| formula | symmetry | system | theory | remark | result |
|---|---|---|---|---|---|
| nickel platinum aluminum oxide NiPtAl2O8 | Pmmm, No. 47 | - | GGA-PBEsol | - | energy of formation -1.52 eV/atom |
| Mg4PdAl intermetallic | I422, No. 97 | (100) facet, 10.1 Å film | r²SCAN | - | mean distance to the nearest neighbour 2.693 Å; distance between the film's outermost nuclei 8.519 Å; shortest distance between two atoms 2.593 Å |
| FeCoPt6 intermetallic | Fm-3m, No. 225 | - | rVV10 | doubtful: it includes the strain energy of another functional's geometry | energy of formation -0.08 eV/atom |
| hafnium platinum sulfide HfPtS4 | P-3m1, No. 164 | - | B1WC | - | calculated widest gap near the Fermi level 1.418 eV; calculated gap between filled and empty levels 1.418 eV |